r2SCANh gives Mg₂GeSiN₄ (space group Pmn2₁, #31) a volume of 11 Å^3/atom. r2SCAN+rVV10 gives NbRuB (space group Pmma, #51) a volume of 12 Å^3/atom. optB86b-vdW predicts that Ge7WF32 (space group R3m) has a volume of 16 Å^3/atom. r2SCAN+rVV10 predicts that NaPt₂Te₃ (space group P-3m1, #164) has a volume of 26 Å^3/atom. r2SCANh predicts that Mg18Zn18TeSe17S18 (space group P3m1) has a volume of 23 Å^3/atom. r2SCAN gives Ta54O (space group P-4m2) (no spin) a volume of 18 Å^3/atom. r2SCAN predicts that Zr₁₀Sn₇ (space group P-31m, #162) has a volume of 23 Å^3/atom. r2SCAN gives HfTi₅N₆ (space group C2/m, #12) a volume of 10 Å^3/atom.